First-principles data

| formula | space group | case | method | remark | result |
|---|---|---|---|---|---|
| RuNi2Cu2 | R-3m | - | r2SCAN meta-GGA | - | unit cell dimension a 2.562 Å; c 30.61 Å; density 9.893 g cm⁻³; average distance from each atom to its closest neighbor 2.507 Å; min. internuclear distance 2.499 Å |
| SrZn2P2 | #164 | neutral zinc self-interstitial, 30-atom cell, chemical potentials of the pure elements | BEEF-vdW | - | E_f 2.31 eV |
| YRu2Ga2C | #123 | - | r²SCAN+rVV10 | - | N(E) within ~0.4 eV of EF 0.416 states/eV per atom |
| CaTaGe | P4/nmm | neutral C interstitial, 24-atom cell, from the pure elements | DFT (PBEsol) | - | E_f -0.49 eV |
| MnTiF6 | #225 | - | r²SCAN+rVV10 | - | formation energy -3.43 eV atom⁻¹ |
| VMo2CrN4 | #187 | - | mBEEF | doubtful: it includes the strain energy of another functional's geometry | formation energy -0.55 eV atom⁻¹ |
| Mg2ZrFeRh4 | #123 | - | PBEsol+DMFT | - | maximum dynamically screened moment of a d shell in the paramagnetic state 2.966 μB; largest instantaneous d-shell moment m_inst 3.091 μB |
| WMo4Se10 | Cm | sheet, 1 layer | optPBE-vdW | doubtful: it includes the strain energy of another functional's geometry | formation energy -0.55 eV atom⁻¹ |
| Cd4ZnSeTe4 | #119 | - | PBEsol+U | - | calculated direct band gap 0.536 eV |
| Ba3Ti4O9 | #166 | neutral titanium vacancy (site 1 of 2), 32-atom simulation cell | r2SCAN meta-GGA | - | N(E) within ~0.4 eV of EF 0.267 states/eV per atom; near-EF spin polarization 67.62 %; total spin moment ms of the cell 4 μB; highest spin magnetic moment among all atomic sites 0.625 μB |
| Mg2Rh3In | P4/mmm | (110) surface, 4.4 Å film | PET-OMat-S (machine-learned potential) | - | surface energy per unit area 1.35 J m⁻² |
| Ga3Al2B10P15 | #1 | two widely spaced dopants | SOGGA | doubtful: the reference from which the result counts may be unsound | E_int of the pair (< 0 for attraction) -0.059 eV |
| RaAg2SnSe4 | I222 | - | DFT (PBEsol) | - | bulk modulus K 32 GPa |
| CsRbK4Br6 | #12 | - | HSE06 hybrid DFT | - | hole effective mass (harmonic mean over directions) 1.453 mₑ |
| Ti3SnO8 | #3 | arsenic substitutional on oxygen (site 2 of 4), sublattice concentration 1/16 | AM05 | - | calculated energy gap between occupied and unoccupied states 0.000 eV |
| InBi3Te4 | #139 | (1 0 0) surface plane, film 12.8 angstroms in thickness | r²SCAN+D4 | - | surface energy per unit area 0.31 J m⁻² |